Calculated properties

1. NbZn2Tl (P4/mmm, tetragonal): DFT-HSE06 ΔEf 0.0 eV/atom
2. LuMoN3 (Ama2, orthorhombic): WC ΔEf -1.2 eV/atom